DFT results

compound & symmetry & system & method & result & observed \\
\hline
SrSb$_2$ & P2$_1$/m & - & rev-vdW-DF2 & magnetic moment per atom 0.0 Bohr magnetons per atom & - \\
GeSiTe$_3$ (0001) surface & P$\bar{3}$1m & - & r2SCAN+rVV10 & surface energy σ 0.2 J m⁻² & - \\
MgSiAsP (010) surface & Cc & - & r2SCAN+rVV10 & surface energy σ 0.9 J m⁻² & - \\
MgRhSb & F-43m & (331) surface & PBEsol & surface energy σ 1.1 J m⁻² & - \\
Co$_3$(AsO$_4$)$_2$ & P2$_1$/c & - & r2SCAN+U & ρ 5.16 g/cm³; decomposition energy ΔE$_d$ (compound minus competing phases) -22 meV/atom & density = 5.2 g/cm³ (single crystal, X-ray density, X-ray diffraction) \\
HgP & R-3m & - & the RPA on formation and cohesion (on r2SCAN's orbitals) & random-phase-approximation (RPA) formation energy -0.01 eV atom⁻¹; E$_{coh}$ (RPA) 1.89 eV atom⁻¹ & - \\
MgFeCr4O8 & F-43m & - & r2SCAN+U & bulk modulus K 190 GPa & - \\
ZrTi2 & P6/mmm & (21-31) surface & r2SCAN & work function φ 3.4 eV & - \\